- GeHfO₃ [R3m], hafnium-site vanadium, 1-in-9 replacement: B3LYP computed highest occupied to lowest unoccupied eigenvalue gap 3.054 eV, net magnetic moment of the simulation cell (spin only) 1 Bohr magnetons, largest on-site spin moment 0.826 Bohr magnetons
- Ge2Sb4Se3Te5 [R3m], Sn substituting for Sb (site 1 of 4), 8.33% Sn: r2SCAN+rVV10 computed highest occupied to lowest unoccupied eigenvalue gap 0.000 eV
- ordered Sn₀.₂₅Si₀.₂₅Ge₀.₅ [Pmc2₁], Ge_Si⁰ (site 2 of 2), 32-atom supercell: GAM computed highest occupied to lowest unoccupied eigenvalue gap 0.000 eV
- cubic antiperovskite Ca₃GeO, C_O, 25% C doping: N12 (remark: doubtful: the moment doesn't fit the electron count, so bands are partly filled on this k-mesh) computed highest occupied to lowest unoccupied eigenvalue gap 0.000 eV
- beta-lithium iron(II) phosphate, Cr_Fe, 1-in-4 replacement: HSE06 computed highest occupied to lowest unoccupied eigenvalue gap 3.010 eV, net magnetic moment of the simulation cell (spin only) 16 Bohr magnetons, largest on-site spin moment 3.591 Bohr magnetons
- Cd2OS [I-42d], P substituting for S, 25% P: PBE0 (remark: doubtful: the run may have ended in a false, metastable or unconverged electronic or spin state) computed highest occupied to lowest unoccupied eigenvalue gap 0.000 eV
- β′-molybdic anhydride, Hf_Mo (site 2 of 2), 1-in-8 replacement: HSE12 computed highest occupied to lowest unoccupied eigenvalue gap 2.452 eV, net magnetic moment of the simulation cell (spin only) 2 Bohr magnetons, largest on-site spin moment 0.724 Bohr magnetons
- Sc2InN3 [P4/nmm], Si substituting for N (next to 1 In and 5 Sc), 16.7% Si: PBEsol computed highest occupied to lowest unoccupied eigenvalue gap 0.000 eV
- silver cadmium tin sulfide Ag₂CdSnS₄ [Pm], Agᵢ⁰, 32-atom supercell: optB86b-vdW computed highest occupied to lowest unoccupied eigenvalue gap 0.000 eV
- ordered CdSe₀.₁₂₅Te₀.₈₇₅ [P3m1], P_Te (site 1 of 7), 1-in-21 replacement: HSE06 computed highest occupied to lowest unoccupied eigenvalue gap 0.000 eV
- gamma-tungstia, Cd_W (site 2 of 2), 1-in-8 replacement: r²SCAN (remark: doubtful) computed highest occupied to lowest unoccupied eigenvalue gap 0.441 eV
- CuAu-type copper indium disulfide, Ge_S, 1-in-16 replacement: MS0 computed highest occupied to lowest unoccupied eigenvalue gap 0.031 eV